* InS (Pnnm), -0.5% biaxial strain in the (100) plane: optB88-vdW energy relative to the unstrained cell 0.229 meV/atom, mean in-plane stress, positive in tension -0.321 GPa